thermal ALD of Ru on Ru(0001) using Ru(CH2CHCHCH2)(CO)3 and (CH3)2NNH2, doses: 10 Pa for 2 s then 100 Pa for 10 s, with 5 s purges / a mean-field microkinetic model on optB88-vdW//rev-vdW-DF2 (worse than guessing on published processes) (remark: this model missed its lab check; the precursor already loosens a ligand as it lands; the model has no sink for the precursor's carbon, so any that stays limits growth; self-limited growth, with solid C favoured) / net Ru growth per cycle (300 °C) 0.16 atoms/nm²